Computed values

tetragonal CaMgSe2 (space group P4/mmm) by PET-OMAD-S+D3(BJ) (machine-learned potential) => ΔEf -1.65 eV per atom